Simulation summary

Calculations on LaRhCu in Imma (gap: HSE06) with r2SCAN, with independent particles yield a thickness for OD 3 at 193 nm of 52 nm, a thin-film refractive index (n) at λ = 193 nm of 0.97 and a film k at 193 nm of 2.19. With r2SCAN+rVV10, with independent particles, we obtain for Cu3Au-type Zr3In (gap: HSE06) a thickness for OD 3 at 193 nm of 57 nm, a thin-film refractive index (n) at λ = 193 nm of 2.03 and a film k at 193 nm of 1.85. With r2SCAN, with independent particles, we obtain for Y4Si3 in I-43d (gap: HSE06) a thickness for OD 3 at 193 nm of 50 nm, a thin-film refractive index (n) at λ = 193 nm of 1.68 and a film k at 193 nm of 2.13. Calculations on gold (Au) in Fm-3m (gap: HSE06) with r2SCAN, with independent particles yield a thickness for OD 3 at 193 nm of 91 nm, a thin-film refractive index (n) at λ = 193 nm of 1.74 and a film k at 193 nm of 1.17. Calculations on Ca2Co4Ge3P in P4mm (gap: HSE06) with r2SCAN+rVV10, with independent particles yield a thickness for OD 3 at 193 nm of 65 nm, a thin-film refractive index (n) at λ = 193 nm of 1.87 and a film k at 193 nm of 1.64. Calculations on Ni6BeSi in P4/mmm (gap: HSE06) with r2SCAN, with independent particles yield a thickness for OD 3 at 193 nm of 57 nm, a thin-film refractive index (n) at λ = 193 nm of 1.58 and a film k at 193 nm of 1.91. With r2SCAN, with independent particles, we obtain for Sc4Ag3Zn in P4/mmm (gap: HSE06) a thickness for OD 3 at 193 nm of 45 nm, a thin-film refractive index (n) at λ = 193 nm of 1.89 and a film k at 193 nm of 2.35. With r2SCAN, with independent particles, we obtain for α-tungsten monoboride (gap: HSE06) a thickness for OD 3 at 193 nm of 40 nm, a thin-film refractive index (n) at λ = 193 nm of 2.45 and a film k at 193 nm of 2.59. With r2SCAN, with independent particles, we obtain for Zr3Ni4As4 in Pm (gap: HSE06) a thickness for OD 3 at 193 nm of 52 nm, a thin-film refractive index (n) at λ = 193 nm of 2.03 and a film k at 193 nm of 2.03. Calculations on NiVTe2 in Pmna (gap: HSE06) with r2SCAN, with independent particles yield a thickness for OD 3 at 193 nm of 70 nm, a thin-film refractive index (n) at λ = 193 nm of 1.76 and a film k at 193 nm of 1.54. With r2SCAN, with independent particles, we obtain for orthorhombic palladium monogermanide (gap: HSE06) a thickness for OD 3 at 193 nm of 52 nm, a thin-film refractive index (n) at λ = 193 nm of 1.43 and a film k at 193 nm of 2.10. Calculations on W3P in I-42m (gap: HSE06) with r2SCAN, with independent particles yield a thickness for OD 3 at 193 nm of 43 nm, a thin-film refractive index (n) at λ = 193 nm of 2.21 and a film k at 193 nm of 2.40.